{"formula": "AlSb", "sg": "F-43m", "case": "Mg on Al's site, charge -1", "xc": "HSE06 hybrid DFT", "Mg–Sb distance to the 4 nearest Sb neighbors [Å]": 2.74, "Mg–Sb bond-stretching force constant (4 nearest Sb neighbours) [eV/Å²]": 4.2}